a mean-field microkinetic model on rev-vdW-DF2 (worse than guessing on published processes) run on thermal ALD of CoSi2 on Si-terminated CoSi2(111) using CoH(PF3)4 and then SiH2I2, doses: 10 Pa for 2 s then 100 Pa for 10 s, with 5 s purges (remark: this model missed its lab check; growth from the precursor alone may be false; no growth of CoSi2; that may be false, as this functional puts deposition too far uphill) finished: net growth per cycle of cobalt at a deposition temperature of 100 °C = 0.00 atoms/nm², net growth per cycle of silicon at a deposition temperature of 100 °C = 0.00 atoms/nm², net growth per cycle of cobalt at a deposition temperature of 200 °C = 0.00 atoms/nm², net growth per cycle of silicon at a deposition temperature of 200 °C = 0.00 atoms/nm², net growth per cycle of cobalt at a deposition temperature of 300 °C = 0.022 atoms/nm², net growth per cycle of silicon at a deposition temperature of 300 °C = 0.044 atoms/nm²